At the r²SCAN+rVV10 level, the reaction P-O + H2S → P-SH + H-O of one molecule with one P-O bond in BPSG dielectric containing three boron and two phosphorus atoms per 14 silicon atoms (represented by Si28B6P4O75) (at one 1.58 Å bond picked for a low transition state, with the attacked P bonded to 4 O, and the leaving O to 1 P and 1 Si at an angle of 131° to the bond) (remark: the glass is a bond-switching model; other bonds change too; the highest of 2 saddles; a higher saddle may lie on the way) shows a zero-point correction to the transition-state energy (relative to the free gas and the empty glass) of 0.12 eV. According to r²SCAN+rVV10, the etch step (*O)3Si(OH) + HF(g) + NH3(g) → (*O)3SiF + H2O(g) + NH3(g) (HF replacing OH, with NH3 as the proton's relay) on (10-10) α-quartz SiO2 bearing 7.6 vicinal OH groups per nm² (1.31 nm² cell) (remark: the saddle covers only a later part of the step) has a zero-point correction to the transition-state energy (relative to the separated reactants) of 0.16 eV. At the r²SCAN+rVV10 level, the reaction In-O + NH3 → In-NH2 + H-O of one molecule with one In-O bond in non-crystalline In2O3 (at one 2.15 Å bond picked as typical, with the attacked In bonded to 5 O, and the leaving O to 4 In at angles of 99°, 102° and 107° to the bond) (remark: a learned potential made the glass; other bonds change too; rough, as the saddle's unstable mode wasn't resolved; the attacked bond doesn't fully break) shows a zero-point correction to the transition-state energy (relative to the free gas and the empty glass) of 0.04 eV. According to r²SCAN+rVV10, the reaction Zr-O + NH3 → Zr-NH2 + H-O of one molecule with one Zr-O bond in non-crystalline Zr2Al2O7 (at one 2.17 Å bond picked as typical, with the attacked Zr bonded to 7 O, and the leaving O to 1 Al and 2 Zr at angles of 97° and 107° to the bond) (remark: a learned potential made the glass; other bonds change too; rough, as the saddle's unstable mode wasn't resolved; the attacked bond doesn't fully break) has a zero-point correction to the transition-state energy (relative to the free gas and the empty glass) of 0.09 eV. At the r²SCAN+rVV10 level, the reaction As-Se + HF → As-F + H-Se of one molecule with one As-Se bond in non-crystalline As2Se3 (at one 2.4 Å bond picked as typical, with the attacked As bonded to 3 Se, and the leaving Se to 2 As at an angle of 106° to the bond) (remark: a learned potential made the glass; the highest of 2 saddles; a higher saddle may lie on the way) shows a zero-point correction to the transition-state energy (relative to the free gas and the empty glass) of -0.02 eV. At the r²SCAN+rVV10 level, the reaction Y-O + NH3 → Y-NH2 + H-O of one molecule with one Y-O bond in amorphous Y2Si2O7 (at one 2.3 Å bond picked as typical, with the attacked Y bonded to 7 O, and the leaving O to 1 Si and 3 Y at angles of 98°, 105° and 129° to the bond) (remark: a learned potential made the glass; other bonds change too; the attacked bond doesn't fully break) shows a zero-point correction to the transition-state energy (relative to the free gas and the empty glass) of 0.06 eV and a zero-point correction to the reaction energy (from the free gas and the empty glass) of 0.09 eV.